DFT results

We ran vdW-DF-cx on a Pt_Ti center in orthorhombic LaTiO₃ (1 in 8) and found that its average DOS within approximately ±0.4 eV of the Fermi level is 0.453 states/eV per atom.
When CoGa2Al6 (P31m) is calculated with rev-vdW-DF2, the average DOS within approximately ±0.4 eV of the Fermi level is 0.281 states/eV per atom.
We ran HSE06 on a V_C⁰ center (next to 6 Nb) in Zr₂Nb₂C₃ (R3̄m) (28-atom cell) and found that its average DOS within approximately ±0.4 eV of the Fermi level is 0.350 states/eV per atom.
We ran PBEsol on a Mg_Pd center in MnP-type PdSi (Pnma) (1 in 16) and found that its average DOS within approximately ±0.4 eV of the Fermi level is 0.299 states/eV per atom.
When Ti₄TaC₄ (I4/m) is calculated with HSE03, the average DOS within approximately ±0.4 eV of the Fermi level is 0.307 states/eV per atom.
We ran OFR2 on TiNb₄C₄ (I4/m) and found that its average DOS within approximately ±0.4 eV of the Fermi level is 0.427 states/eV per atom.
When an As_Si center (4-fold site) in Ba₂MgAu₄Si₃ (P4̄m2) (1 in 12) is calculated with r²SCAN+D3(BJ), the average DOS within approximately ±0.4 eV of the Fermi level is 0.398 states/eV per atom.
When Ti₆Ga₂N (P4/mmm) is calculated with HISS, the average DOS within approximately ±0.4 eV of the Fermi level is 0.672 states/eV per atom.
When Hf₂Ir₂CoNiAl₂ (P4̄m2) is calculated with HSE06, the average DOS within approximately ±0.4 eV of the Fermi level is 0.336 states/eV per atom, the spin polarization near the Fermi level is 32.78 % and the largest atomic spin magnetic moment is 1.695 μB.
When Ti₅Al₁₁ (P4mm) is calculated with r2SCAN, the average DOS within approximately ±0.4 eV of the Fermi level is 0.426 states/eV per atom.
We ran r2SCAN on Co₂AgSn₄ (C2/m) and found that its average DOS within approximately ±0.4 eV of the Fermi level is 0.579 states/eV per atom.
When a neutral N vacancy (site 4 of 6) in ZrTiN2 (P4mm) (48-atom cell) is calculated with r2SCAN, the average DOS within approximately ±0.4 eV of the Fermi level is 0.411 states/eV per atom.
We ran HSE06 on a La_Ca center in CaTaAs₂ (R3̄m) (1 in 7) and found that its average DOS within approximately ±0.4 eV of the Fermi level is 0.350 states/eV per atom.
We ran PBEsol on a Re_W center in Ta₃W₂ (I4/mmm) (1 in 10) and found that its average DOS within approximately ±0.4 eV of the Fermi level is 0.840 states/eV per atom.
When a Ta_Ti center in TiPt₂Cu (I4/mmm) (20% Ta) is calculated with r2SCAN, the average DOS within approximately ±0.4 eV of the Fermi level is 0.374 states/eV per atom.
We ran SOGGA on a P_N center (next to 2 Hf, 3 Sc and 1 Zr) in Sc₄Hf₃ZrN₈ (R3̄m) (1 in 16) and found that its average DOS within approximately ±0.4 eV of the Fermi level is 0.236 states/eV per atom.
We ran PBEsol on a Zn_Pt center in PtPdAgGa (P4mm) (10% Zn) and found that its average DOS within approximately ±0.4 eV of the Fermi level is 0.298 states/eV per atom.
We ran HSE06 on Nb₂NiAl₃ (P6₃/mmc) and found that its average DOS within approximately ±0.4 eV of the Fermi level is 0.322 states/eV per atom.
We ran r²SCAN+SOC on TiWN₂ (P3m1) and found that its average DOS within approximately ±0.4 eV of the Fermi level is 0.565 states/eV per atom.
We ran LDA on Mg substituting for Pt in 1T-PtSe2 (P-3m1) (11.1% Mg) and found that its average DOS within approximately ±0.4 eV of the Fermi level is 0.310 states/eV per atom.
When Rb₂TaF₂Br₄ (C2/m) is calculated with PBEsol, the average DOS within approximately ±0.4 eV of the Fermi level is 0.310 states/eV per atom.
We ran r2SCAN on a Sᵢ⁰ center in Sc₈C₃NS₃ (R3̄m) (30-atom cell) and found that its average DOS within approximately ±0.4 eV of the Fermi level is 0.223 states/eV per atom.
We ran PBEsol on Nb6CrGa2 (P31m) and found that its average DOS within approximately ±0.4 eV of the Fermi level is 0.810 states/eV per atom.
We ran r²SCAN+rVV10 on a neutral Ni-on-Ge antisite (site 2 of 3) in Ca2Ni3GaGe4 (P-4m2) (30-atom cell) and found that its average DOS within approximately ±0.4 eV of the Fermi level is 0.468 states/eV per atom.